## regular near-interface Si–Si bond in SiO2/Si(001) model 3, 1.6 Å into the Si from interface 1, total charge 0, reaction: Si-Si + H2 → Si-H + H-Si
HISS results
remark: one path at one site in one model; not checked against measurements
energy of the transition state relative to the neutral site alone and H2 in the gas: 2.69 eV
energy of the final state relative to the neutral site alone and H2 in the gas: 0.76 eV

## exchange reaction Al(C2H5)3(g) + SiH2Cl2(g) → Al(C2H5)2Cl(g) + SiH2ClCH2CH3(g)
ωB97X-D3(BJ) results
Al-C distance (reacting bond in the first reactant): 1.96 Å
Al-C Mayer bond order (reacting bond in the first reactant): 1.03
Hirshfeld charge on the Al in the first reactant: 0.57 e
Si-Cl distance (reacting bond in the second reactant): 2.04 Å
Si-Cl Mayer bond order (reacting bond in the second reactant): 1.18
Hirshfeld charge on the Si in the second reactant: 0.35 e

## TaN (space group Fm-3m), randomly placed H atoms on N sites, 2.9 per 100 lattice sites, or 6% of the N sites
r²SCAN on PBEsol geometries results
remark: the perfect host distorts too
rough share of the projected density of states at the Fermi level (on Ta): 88 %
rough share of the projected density of states at the Fermi level (on N): 12 %
rough share of the projected density of states at the Fermi level (on H): 0.0 %

## a-SiO2 with 4.1 surface OH sites per nm², band of the antisymmetric Si-O stretch of O bonded to two Si (one mode per cell) at the reacting site after the step O-H* + SiMe3Cl → O-SiMe2Cl* + CH4, 1.5 nm² cell
PBEsol results
remark: one small patch, and a learned potential made the glass; the product may have lower forms
mean length of the stretching bonds: 1.625 Å

## a-Al2O3 slab with 7.2 surface OH per nm², reaction O-H* + Mo(NtBu)2(NMe2)2 → O-Mo(NtBu)2(NMe2)* + HNMe2 (Mo(NtBu)2(NMe2)2 = bis(tert-butylimido)bis(dimethylamido)molybdenum) at a full inhibitor layer of acetylacetone (enol) (bound by Hacac + OH* → C5H7O2* + H2O; 3.6 per nm²), 1.11 nm² cell
rev-vdW-DF2//r²SCAN+rVV10 results
remark: not checked against measurements; a surface atom is drawn up, over an unknown barrier; one patch of a glass that a learned potential made; the slab has a lower form
reaction energy (from the separated reactants to the adsorbed products): 0.30 eV
reaction energy (from the separated reactants to the separated products): -0.08 eV

## clean (111) surface of iridium, reacted GaCl3 (split into Cl2Ga (on Ir) and Cl (on Ir)), coverage 0.98 per nm²
r²SCAN on r²SCAN+rVV10 geometries results
remark: other products may be lower
work function with the adsorbate: 5.80 eV

## gaseous AsH2(NEt2), name: (diethylamino)arsine
CCSD(T)//ωB97X-D3(BJ) results
remark: not checked against measurements
vertical ionization energy: 8.31 eV

## Co (space group P6_3/mmc, No. 194), cleavage along a (0001) plane doped with Li at Co sites, 4.78 Li per nm² or 1 per 4 primitive cells of the plane, neutral cell, cut between atomic planes 1.98 Å apart
r²SCAN on rescaled PBEsol geometries results
remark: not checked against measurements
relaxed work of separation (both faces together): 3.70 J/m²